First-principles data

Compound, Space group, Case, Method, Result
Hg4K3CsSb4, "P2/m, #10", uniaxial [100] strain of +3%, PBE, mean atomic volume 38 Å³ per atom
PtHfS4, -, "two-dimensional (2D) nanosheet, +1% in-plane biaxial strain", PET-MAD-S 1.6 (machine-learned potential), energy relative to the unstrained structure 1.730 meV per atom; mean normal membrane stress (tension positive) 0.751 N/m